Simulation summary

tetragonal LaRu2SiAs (space group I4mm), neutral Si-site vacancy, 25-atom cell
functional: GGA-PBEsol
density of states within about 0.4 eV of the Fermi energy: 0.632 states/eV per atom

B2 PdAl (space group Pm-3m)
functional: r2SCAN+rVV10
remark: doubtful
density of states within about 0.4 eV of the Fermi energy: 0.323 states/eV per atom

trigonal Ti3AgS6 (space group P-31c), S-site Se, 1 in 24
functional: HSE
density of states within about 0.4 eV of the Fermi energy: 0.332 states/eV per atom

cubic Cu3AsS4 (space group P-43m), Cu-site Ir, 1 in 12
functional: optB88-vdW
density of states within about 0.4 eV of the Fermi energy: 0.380 states/eV per atom